Calculated properties

## PF2O(a) → PFO(a) + F(a) on the Pt(111) facet
rev-vdW-DF2 results
dTS(P-F), breaking bond: 2.35 Å
magnitude of the imaginary frequency at the transition state in the rigid-slab approximation: 120 cm⁻¹
net Bader charge of the adsorbate at the transition state: -0.36 e
zero-point energy correction to the forward activation energy: -0.05 eV

## monoclinic ZrO2, Os-on-Zr substitution (OsZr), charge -2
r2SCAN results
q_Bader(O) for one atom 3.7 Å from the defect center: -1.36 e
q_Bader(Zr) for one atom 3.9 Å from the defect center: 2.60 e
q_Bader(O) for one atom 4.3 Å from the defect center: -1.37 e
q_Bader(O) for one atom 4.6 Å from the defect center: -1.36 e

## interstitial O near the interfaces of the Si(110)/SiO2/HfO2 stack, 3.5 Å into the amorphous HfO2 from interface 3, the second interface of SiO2 with HfO2, bonded to 1 Hf + 1 Si at charge 0, bonded to 2 Hf + 1 Si at charge -2
r2SCAN results
remark: one site in one model; shallow levels aren't counted; its depth differs with its charge
q for all EF within the Si band gap: -2 e

## gaseous TeH(NMe2), name: (dimethylamido)hydridotellurium
r2SCAN-D4//ωB97X-D3(BJ) results
remark: not checked against measurements; the ion is at best metastable
IP_ad: 7.28 eV

## wet-chemical Si-H bond oxidation by aqueous HOCl in a SiH(SiH3)2-H cluster representing silicon, 3 further explicit waters, etchant at 1 mol/L, one-step oxidation
DLPNO-CCSD(T)/CBS//B3LYP-D4 plus ωB97M-V/SMD solvation results
remark: this method missed its lab check
Gibbs energy of the transition state relative to the separated reactants (Si-O forms, H-O forms, Si-H breaks, O-Cl breaks and H transfer, 25 °C): 136.2 kJ/mol

## TiO2 in P42/mnm, rutile-type structure, in tension along [100], other stresses relaxed
r2SCAN results
volumetric strain at a tensile strain of 1%: 0.2 %

## YCl3(pyridine) → YCl3 + pyridine, isolated molecules, py: pyridine
PBE0-D3(BJ)//ωB97X-D3(BJ) results
remark: not checked against measurements
bond dissociation energy D_0: 1.63 eV

## monoclinic HfO2 in P21/c, interstitial Cu, charge +1
HSE06 results
d(Cu–Hf) to the closest Hf atom: 2.53 Å

## a-GaZnO (Ga:Zn = 1:5), Zn atom (bonded to 3 O; to 4 O without the defect; 1.51 Å from the defect) at an O vacancy (charge 0; the missing O was bonded to 4 Zn; nearest metals Zn at 1.5 Å, Zn at 1.5 Å, Zn at 1.9 Å, Zn at 2.4 Å and Zn at 3.4 Å)
r2SCAN results
remark: not checked against measurements; a learned potential made the glass; with the core hole its sign may differ
initial-state contribution to the Zn 1s binding energy shift from the average over Zn atoms in the defect-free film: 0.90 eV
initial-state contribution to the Zn 1s binding energy shift, referenced to the same atom with no defect present: 1.11 eV

## the aqueous reaction H2O + Si(SiH3)3(NHSiH3) → SiH3(NH2) + Si(OH)(SiH3)3, undissociated molecules at 1 mol/L in pure water, no explicit solvent
LC-ωPBE-D3(BJ)/SMD//B3LYP-D4 results
remark: checked against only a few measurements
free-energy change ΔG from reactants to products at 25 °C: -19.9 kJ mol⁻¹

## zinc-blende SiGe in F-43m, F–P complex (F_i–P_Si), an ordered alloy, charge 0, Cs symmetry, atom: the defect's P, with 4 Ge and 1 F as neighbours
r2SCAN results
on-site IFC along the stiffest principal axis (rest of the lattice fixed): 13.3 eV/Å²
on-site force constant along the intermediate principal axis (all other atoms fixed): 10.9 eV/Å²
lowest eigenvalue of the single-atom Hessian (all other atoms frozen): 10.8 eV/Å²

## 4H-SiC, pair made of H at an interstitial site and a vanadium-on-Si substitution, 4H polytype, charge -2, spin 1, on the quasi-cubic site of Si, about Cs symmetry
DD-PBE0 on HSE06 geometries results
net spin magnetization summed over all C sites: 0.04 electrons
net spin magnetization summed over all H sites: 0.06 electrons
net spin magnetization summed over all Si sites: 0.12 electrons
net spin magnetization summed over all V sites: 1.77 electrons

## film of SiO2 on (001) Si0.75Ge0.25 fully strained to Si, Si atom (bonded to 2 Si at 2.31 to 2.34 Å and 1 Ge at 2.44 Å; 0.0 Å from the defect's centre; 0.7 Å into the Si0.75Ge0.25 from the interface) at a Si dangling bond (backed by two Si and one Ge, a centre of the Pb family) (charge -1; 0.7 Å into the Si0.75Ge0.25 from the interface) in a stack
HSE06 results
remark: one small model of the interface; the alloy is an ordered stand-in
ground-state intrinsic atomic orbital (IAO) charge on the silicon atom: -0.28 e

## α-cristobalite SiO2(101) with 4.9 single silanols per nm², band of the O-H stretch of hydrogen-bonded OH bonded to Hf and Si (one mode per cell) at the reacting site before the step O-HfCl3* + Me2NNH2 → O-HfCl2(NHNMe2)* + HCl (earlier: HfCl4 binds at O-H and loses Cl as HCl), 1.6 nm² cell
PBEsol results
remark: not checked against measurements
infrared intensity per cell for polarization perpendicular to the surface: 2.2 km/mol

## unfunctionalized GaN(10-10), ordered monolayer of the carboxylic acid C13H26O2 (R-COOH → RCOO* + H*, R = dodecyl, H* on a surface anion)
optB88-vdW on rev-vdW-DF2 geometries results
remark: this kind of calculation missed its lab check
coverage Γ of lowest E per molecule (tested at 2.43, 3.04 and 4.06): 3.04 molecules/nm²

## polar orthorhombic (Pca21) ZrO2 with La on 12.5% of the cation sites and Mo on 6.25% of the cation sites, stress-free, one quasi-random Zr26La4Mo2O64 cell
LDA results
remark: not checked against measurements
average ion-clamped dielectric constant ε∞: 5.64

## Si-doped InGaZnO4 (R3m, 4% of Zn sites, 4.9×10²⁰ cm⁻³), crystal with Ga and Zn in separate layers, periodic array of neutral dopants, at the undoped r2SCAN lattice, site symmetry m, no spin-orbit coupling
r2SCAN results
remark: the same calculation in HSE06 missed its lab check
BM shift (undoped host, RBA, same electron density n): 1.141 eV
optical mass for the same number of electrons added to the frozen bands of the undoped host: 0.415 mₑ
unscreened Drude plasma frequency of the pure host with equivalent rigid-band electron doping: 1.81 eV

## reaction SiH3N(CH3)2* → N(CH3)2* + SiH3* on Si-terminated PtSi(011) (axes b < a < c) precovered with 3.8 CH3 per nm², 1.58 nm² cell
RPBE//rev-vdW-DF2 results
remark: the reactant is unbound in this method, so this means little
intrinsic activation energy of the surface step, from the adsorbed reactant: 0.45 eV

## gaseous PdH(hfac)⁻, doublet, anion of: (hexafluoroacetylacetonato)hydridopalladium
ωB97X-D3(BJ) results
Hirshfeld charge of the palladium atom: 0.18 e
Hirshfeld charge q of the H atom bonded only to the central Pd: -0.33 e
Hirshfeld charge on the hfac ligand: -0.86 e
spin population (Hirshfeld) of the palladium atom: 0.84
Hirshfeld spin population on the terminal H atom bonded to the central Pd: 0.09
hfac ligand Hirshfeld spin population: 0.06

## gaseous RuOBr, name: bromooxoruthenium
binary-encounter-Bethe (BEB) theory on G0W0 levels//ωB97X-D3(BJ) results
remark: not checked against measurements; a ground state's spin is unsure
total electron-impact ionization cross section at 70 eV: 11.4 Å²
total electron-impact ionization cross section at 100 eV: 11.1 Å²
total electron-impact ionization cross section at 200 eV: 8.94 Å²
total electron-impact ionization cross section at 500 eV: 5.33 Å²
total electron-impact ionization cross section at 1000 eV: 3.25 Å²

## (110) facet of ZnF2, ligand transfer F* + Si(CH3)3(NMe2) → NMe2* + SiF(CH3)3, which hands NMe2 to a top Zn atom (originally bonded to 5 F), 1.65 nm² cell
RPBE//r2SCAN+rVV10 results
remark: not checked against measurements
initial-state adsorption energy E_ads (negative values indicate binding): 0.16 eV
energy change of reaction, separated reactants to products after desorption: 0.47 eV
reaction energy to the adsorbed products, referenced to the separated reactants, excluding desorption: 1.11 eV
desorption energy of the product molecule: -0.64 eV
reaction energy ΔE = E(separated products) − E(separated reactants), lowest-energy surface structure found: 0.59 eV

## a-InGaO (In:Ga = 1:1), mean spectrum of 8 random O atoms, defect-free, quenched sample 7, 1 eV broadening, energy scale calibrated to ZnO's measured peak
r2SCAN with a full core hole results
remark: such values missed their lab check; a learned potential made the glass
oxygen K-edge photoabsorption onset (defined by σ reaching 0.25 Mb): 532.06 eV
center of gravity of the O K-edge absorption from 528 to 548 eV: 538.60 eV
energy of the 1st of 2 peaks in the oxygen K-edge X-ray absorption spectrum: 533.8 eV
E_peak (O K-edge XAS, 2nd of 2 peaks): 538.5 eV

## clean Mo(110) surface, band of the Ti-Cl stretch of Cl bonded to Mo and Ti (one mode per cell) at the reacting site after the step TiCl3* → TiCl2* + Cl* (earlier: TiCl4 dissociates at its bond to Cl), 1.1 nm² cell
r2SCAN+rVV10 results
remark: not checked against measurements; the product may have lower forms
infrared intensity per cell for polarization perpendicular to the surface: 1.9 km/mol

## (0001) face of beta-Si3N4 carrying 6.0 NH2 sites and 6.0 NH sites per nm², band of the antisymmetric Si-N stretch of NH bonded to two Si (one mode per cell) at the reacting site before the step N-H* + Si(nPr)Cl3 → N-Si(nPr)Cl2* + HCl, 1.5 nm² cell
rev-vdW-DF2 results
remark: such values missed their lab check in r2SCAN+rVV10; less sure, as it couples to atoms that were held
harmonic frequency: 926 cm⁻¹

## clean Ir(111) surface, band of the bend of CH bonded to two C and Ru (the 5th highest in wavenumber of 6 such; 2 modes per cell) at the reacting site after the step RuCp2 → Ru(C5H5)* + C5H5*, 1.0 nm² cell
PBEsol results
remark: such values missed their lab check in r2SCAN+rVV10; the product may have lower forms
intensity-weighted harmonic frequency ΣI_iω_i/ΣI_i: 862 cm⁻¹

## the reaction Ni(CH2CHCH2)(Cp)* → Ni(Cp)* + CH2CHCH2* on Ni/Si-terminated NiSi(111) precovered with 1.7 CH2CHCH2 per nm², 1.16 nm² cell
RPBE//rev-vdW-DF2 results
remark: only an estimate, as no saddle converged
intrinsic activation energy of the surface step, from the adsorbed reactant: 0.38 eV
ETS − E(gas-phase reactant): 0.11 eV

## P21/c HfO2 with 3.12% of the cations replaced by Ba and 6.25% by Ta, stress-free, one quasi-random Hf29Ta2BaO64 cell
r2SCAN+rVV10 results
remark: not checked against measurements
average ion-clamped dielectric constant ε∞: 4.66

## SiH3CH3* → SiH2CH3* + H* over Si-terminated CoSi2(111) in the presence of 5.4 CH3 per nm², 1.12 nm² cell
optB88-vdW//rev-vdW-DF2 results
remark: not checked against measurements; the surface itself rearranges
ΔE_rxn (species adsorbed separately): -0.86 eV

## amorphous form of Ga2O3, Ga atom (bonded to 4 O; 3.60 Å from the defect) at interstitial H (charge -1; as H on metal; nearest metals Ga at 1.5 Å, Ga at 2.6 Å, Ga at 2.6 Å, Ga at 2.7 Å and Ga at 3.4 Å)
LAK on r2SCAN geometries results
remark: such values missed their lab check; a learned potential made the glass; usually not the lowest form at this charge
gallium-71 quadrupolar coupling C_Q: 11.0 MHz

## O-vacancy center near the interface of a nitrided SiO2 gate dielectric on polar-oriented 4H-SiC, 5.6 Å into the amorphous SiO2 from interface 1, the Si face, (0001), of 4H-SiC against nitrided SiO2, total charge 0, reaction: Si-Si + HF → Si-F + H-Si
r2SCAN+rVV10 results
remark: one path at one site in one model; may include a change elsewhere in the stack; not checked against measurements
energy of reaction (final minus initial state): -2.64 eV

## reaction Ni(acac)2* → Ni(acac)* + acac* on Al/Ni-terminated NiAl(110) precovered with 11.0 H per nm², 1.64 nm² cell, acac: acetylacetonate
RPBE//rev-vdW-DF2 results
remark: the saddle has no imaginary mode on a rigid slab; DFT didn't follow the whole path; the saddle is mainly another motion than the bond's breaking; the reactant is unbound in this method, so this means little
intrinsic activation energy of the surface step, from the adsorbed reactant: 0.41 eV

## the third transition state in the aqueous cleavage of the Si-Si bond of Si(SiH3)F2-SiH3 (a cluster model of silicon) by water, 6 further explicit waters, in pure water, associative path; at this point: 2 H transfers
ωB97M-V/SMD//B3LYP-D4 results
IAO charge on the central Si atom: 1.61 e
net atomic charge of the leaving Si from IAO population analysis: -0.24 e